Task: estimate the r2SCAN result for BaTiO$_{3}$ (space group C2).
Answer: formation energy -3.4 eV/atom
In the lab, BaTiO3 (P4mm) shows a formation enthalpy of -1659.8 kJ/mol (298 K).

Q: What does r²SCAN+rVV10 give for YAsOCl (space group P-3m1)?
A: The formation energy is -2.6 eV/atom.

Task: estimate the r2SCAN result for CaTiSiO$_{5}$ (space group Cmme).
Answer: formation energy -3.2 eV/atom
In the lab, CaTiSiO5 (sphene) shows a formation enthalpy of -2603.3 kJ/mol (298 K).

Task: estimate the r2SCAN result for Ta$_{5}$Nb$_{6}$Re$_{3}$Os$_{4}$ (space group Cmmm).
Answer: formation energy -0.3 eV/atom

Task: estimate the r2SCAN result for Cu$_{2}$ScSnSe$_{4}$ (space group Pm) (spin-paired calculation).
Answer: formation energy -0.8 eV/atom

Q: What does r2SCAN give for Sc$_{2}$HfFe$_{6}$ (space group Imma)?
A: The formation energy is -0.2 eV/atom.

Q: What does r²SCAN+D4 give for IrO$_{2}$F$_{3}$ (space group C2/m)?
A: The formation energy is -1.0 eV/atom.

Task: estimate the r2SCAN result for LuNi$_{4}$BeSb (space group F$\bar{4}$3m).
Answer: formation energy 0.2 eV/atom

Q: What does r2SCAN give for YRhIrSi2 (space group P4/nmm)?
A: The formation energy is -1.2 eV/atom.

Task: estimate the r²SCAN+U result for GdVO$_{3}$ (space group Pnma).
Answer: formation energy -3.2 eV/atom

Task: estimate the r2SCAN result for Mn$_{4}$RhBi$_{4}$ (space group P6$_{3}$/mmc).
Answer: formation energy 0.0 eV/atom

Q: What does r2SCAN give for NbFe$_{4}$P$_{2}$ (space group P4$_{2}$/mnm)?
A: The formation energy is -0.4 eV/atom.